At the rev-vdW-DF2 level, CH₃O adsorbed on Ir(211) already carrying 9.1 CO adsorbates per square nanometre (surface cell area 1.09 nm²) shows a shortest bond from adsorbate O to surface Ir of 2.09 Å, a longest C-H bond length within the adsorbate of 1.10 Å and a C-O bond length within the adsorbate of 1.44 Å.